First-principles data

[PET-OMat-S (machine-learned potential)] orthorhombic Co1 Nb2 Ni3 (Cmmm): formation energy = -0.13 eV per atom
[HSEsol] tetragonal Ag4 Au4 Cu1 (I-42m), at the lattice parameters of Au4CuIn4: calculated band gap = 0.00 eV
[r2SCAN meta-GGA] orthorhombic Co1 Ni1 Si4 (Pmmn), under biaxial strain of +3% in the (100) plane (remark: doubtful): energy relative to the unstrained cell = 21.93 meV/atom
[r2SCAN meta-GGA] LaNiO2 (P4/mmm), +1.6% uniaxial strain along [001]: density of states within about 0.2 eV of the Fermi level = 0.125 states/eV per atom, spin polarisation near the Fermi level = 63.66 %, largest spin moment on one atom = 0.928 μB, energy relative to the unstrained cell = 2.348 meV/atom, uniaxial stress, positive in tension = 3.415 GPa
[SOGGA] tetragonal Ag3 Au1 Ti4 Zr4 (I4mm): formation energy = -0.15 eV per atom
[DFT (PBEsol)] ZrW3 (Immm): density of states within about 0.2 eV of the Fermi level = 0.643 states/eV per atom, mean Fermi velocity = 5.476 10⁵ m/s
[SevenNet-0 (machine-learned potential)] hexagonal C1 Ga1 W2 (P63/mmc), at the lattice parameters of Cr2GaC: bulk modulus = 669 GPa
[DFT (PBEsol)] V2Sn (I4/mmm), +3% biaxial strain in the (001) plane: density of states within about 0.2 eV of the Fermi level = 0.666 states/eV per atom, mean Fermi velocity = 3.113 10⁵ m/s, energy relative to the unstrained cell = 21.81 meV/atom, mean in-plane stress, positive in tension = 7.109 GPa